Calculated properties

1. CrMnLi2O4 (space group C2/m): r2SCAN+U ρ 4.25 g cm⁻³, formation energy with respect to competing phases 29 meV/atom
2. Al3Mn2La3O12 (space group R3): r2SCAN (remark: the magnetic order is undecided) maximum local moment m_max 4.25 μ_B, μ_0M 0.11 T, energy of the lowest non-ferromagnetic order relative to the ferromagnetic state -22 meV per magnetic atom